crystal & theory & remark & migration barrier of the Cl_Rh–V_Rh complex in the [001] direction [eV] & migration barrier of the Cl_Rh–V_Rh complex in the [1-20] direction [eV] & migration energy of the Cl interstitial or interstitialcy along [001] [eV] & migration energy of the Cl interstitial or interstitialcy along [1-20] [eV] \\
\hline
diffusion of Cl along the fcc Rh Σ5 (210)[001] symmetric tilt GB & RPBE & the same calculation in r2SCAN missed its lab check & 1.25 & 1.63 & 0.30 & 1.03 \\